DFT results

* Rh$_{3}$Ni$_{4}$, (001) surface slab, parent-cubic {100} orientation, with a thickness of about 12 Å: HISS (remark: doubtful) workfunction 4.47 eV
* orthorhombic Mg$_{2}$Cd$_{3}$STe$_{4}$ (space group Imm2): SevenNet-0 (machine-learned potential) (remark: without LO-TO splitting) ω$_{max}$(Γ) 326 1/cm
* cubic AgCu$_{4}$Sn (space group F$\bar{4}$3m), neutral V$_\text{Cu}$, supercell of 24 atoms: r²SCAN electronic DOS in a window of about ±0.4 eV centered on the Fermi energy 0.367 states/eV per atom
* α-cristobalite SiO$_{2}$ (space group P4$_{1}$2$_{1}$2), vanadium substituting for Si, substitution level 1/8: HSE substitution energy E$_{sub}$ 1.55 eV
* YAlGe (space group I4/mmm), Ga substituting for Al, 1 in 10: r²SCAN substitution energy E$_{sub}$ 0.15 eV
* monoclinic BaTiO$_{3}$ (space group P2$_{1}$/m), (001) surface plane, t$_{film}$ = 12.6 Å: vdW-DF (remark: doubtful: it includes the strain energy of another functional's geometry) specific surface energy 0.47 J m-2
* In$_{2}$HfO$_{5}$, (001) surface slab, film thickness ~11 Å, plane indexed on the ordered lattice: GGA-PBEsol electron affinity χ 4.14 eV
* monoclinic Sr$_{2}$Nb$_{2}$O$_{7}$ (space group C2/m), neutral V$_\text{O}$ (2-fold site), supercell of 33 atoms: DD-r2SCANH calculated largest gap near E$_{F}$ 4.990 eV, calculated occupied-unoccupied gap 4.990 eV [experiment: undoped Sr2Nb2O7 (layered perovskite, Cmc21): band gap 3.9 eV]
* tetragonal CdO (space group I4/m), neutral V$_\text{Cd}$, supercell of 24 atoms: DD-PBE0 (remark: doubtful) calculated largest gap near E$_{F}$ 0.790 eV [experiment: CdO (Fm-3m): optical gap 2.29 eV (polycrystal, direct, Burstein-shifted, electron concentration 0.9 to 1.6e20 cm-3, photocurrent quantum yield spectra)]
* Y2Ti2O5S2 (space group I4/mmm): HSE calculated band gap E$_{g}$ 1.98 eV [experiment: band gap 1.9 eV]
* LaRbS2 (space group R-3m), (11-20) slab, t_film = 6.4 Å: LDA (remark: doubtful: it includes the strain energy of another functional's geometry) specific surface energy 0.78 J m-2
* monoclinic Pd$_{5}$Al$_{2}$ (space group C2/c): HSE (remark: doubtful: it includes the strain energy of another functional's geometry) formation energy -0.84 eV/atom
* tetragonal Ba$_{4}$RhO$_{6}$ (space group I4/mmm): AM05 electronic DOS in a window of about ±0.4 eV centered on the Fermi energy 0.390 states/eV per atom
* trigonal BaMnZnF$_{6}$ (space group P312): evGW0@r2SCAN calculated largest gap near E$_{F}$ 6.505 eV, calculated occupied-unoccupied gap 6.505 eV
* bcc W, Cd$_\text{W}$, substitution level 1/32: optB88-vdW (remark: doubtful: it includes the strain energy of another functional's geometry) substitution energy E$_{sub}$ 2.31 eV
* monoclinic In$_{2}$Ga$_{2}$PSb$_{3}$ (space group Cm), neutral V$_\text{In}$ (site 3 of 4), pure-element reservoirs, 48-atom supercell: HSE (remark: doubtful: it includes the strain energy of another functional's geometry) ΔE$_{f}$ 2.15 eV
* CaPb2Te3 (space group P-3m1), neutral He interstitial, 24-atom cell, from the pure elements: GGA-PBEsol ΔE$_{f}$ 0.77 eV
* tetragonal CrTi$_{2}$ZrN$_{4}$ (space group P4/mmm), neutral V$_\text{Zr}$, supercell of 32 atoms: r²SCAN mean outward displacement of first-shell atoms from the defect site -0.010 Å, max. displacement of host atoms 0.142 Å
* orthorhombic Ti$_{2}$WMoS$_{8}$ (space group Imm2), neutral V$_\text{S}$ (site 1 of 4), supercell of 24 atoms: r2SCAN+rVV10 (remark: doubtful: the average over energy may be far from the value at the Fermi level itself, and can even change the other way) electronic DOS in a window of about ±0.4 eV centered on the Fermi energy 0.342 states/eV per atom
* orthorhombic CrGaS$_{3}$ (space group Cmc2$_{1}$): vdW-DF2 average electron effective mass 1.06 m₀
* Ta3MoAs3P (space group Cm), (010) surface, 5.0 Å film: GGA-PBEsol specific surface energy 2.58 J m-2
* tetragonal TiSi$_{4}$C$_{5}$ (space group I$\bar{4}$): PBEsol+DMFT largest long-lived d-shell local moment in the paramagnetic state 0.000 μB, maximum instantaneous local moment of a d shell 1.409 μB
* trigonal TiMoSe$_{3}$Te (space group P3m1), neutral Te$_\text{Se}$ (site 3 of 3), pure-element reservoirs, 24-atom supercell: SevenNet-l3i5 (machine-learned potential) (remark: doubtful: it includes the strain energy of another functional's geometry) ΔE$_{f}$ 0.76 eV
* Fe7Co2 (space group P-3m1): GGA-PBEsol elastic modulus C$_{44}$ 94.99 GPa, maximum spin magnetic moment on a single atom 2.591 μB, isotropic Poisson ratio (VRH) 0.284, longitudinal wave speed c$_{L}$ in a polycrystal 6.456 km/s, polycrystalline transverse sound velocity 3.547 km/s, Θ$_{D}$ (elastic) 529.1 K
* tetragonal MnCo$_{2}$Ga$_{4}$ (space group P4/mmm), neutral B$_\text{i}$, supercell of 28 atoms: r2SCAN+rVV10 electronic DOS in a window of about ±0.4 eV centered on the Fermi energy 0.455 states/eV per atom, maximum spin magnetic moment on a single atom 3.223 μB
* orthorhombic V$_{5}$Si (space group Cmmm), (100) surface plane, t$_{film}$ = 4.1 Å: MVS workfunction 4.69 eV
* tetragonal CrIr$_{2}$Rh (space group I4/mmm): GGA-PBEsol lowest zone-center optical phonon frequency (negative if imaginary) 144.6 1/cm
* Sc3Rh7P4 (space group C2/m), neutral P vacancy (5-fold site), 28-atom cell: r²SCAN mean outward displacement of first-shell atoms from the defect site 0.019 Å, max. displacement of host atoms 0.119 Å
* orthorhombic Cs$_{2}$GeAs$_{2}$ (space group Ibam), neutral V$_\text{Cs}$, supercell of 30 atoms: r²SCAN mean outward displacement of first-shell atoms from the defect site -0.061 Å, max. displacement of host atoms 0.348 Å
* wurtzite InN (space group P63mc), Na substituting for In, 1 in 24: r²SCAN substitution energy E$_{sub}$ 3.54 eV
* trigonal InAl$_{3}$As$_{2}$Sb$_{2}$ (space group P3m1), (11$\bar{2}$0) surface plane, t$_{film}$ = 8.5 Å: r²SCAN electron affinity χ 3.74 eV
* rhombohedral Sc$_{3}$Zr$_{5}$N$_{8}$ (space group R$\bar{3}$m), neutral V$_\text{Zr}$ (site 2 of 3), pure-element reservoirs, 32-atom supercell: HSE (remark: doubtful: it includes the strain energy of another functional's geometry) ΔE$_{f}$ 3.83 eV